First-principles data

## bare Ru(0001), reaction AcOH → OAc* + H* (by O-H scission; AcOH = acetic acid), 1.01 nm² cell
r²SCAN+rVV10 results
net Bader charge of the reacting Ru atom at the TS: 0.06 e
net Bader charge of the reacting O atom at the TS: -1.15 e
net Bader charge of the reacting H atom at the TS: 0.24 e